First-principles data

ordered ZnSe0.25S0.75 (P-43m, no. 215), Mn_i, an ordered alloy by HSE06 (remark: a lower state may be missing; this method missed its lab check on levels) => ZPL energy for hole capture by the +1 charge state 2.16 eV, Franck–Condon shift for hole capture at charge +1 0.97 eV, mean phonon energy ħω for hole capture at q = +1 24 meV, lower bound on the HR factor for hole capture at charge +1 40.8, classical activation barrier to radiationless hole capture at a centre of charge +1 0.37 eV, luminescence band maximum for radiative capture of a hole by the defect with charge +1 1.20 eV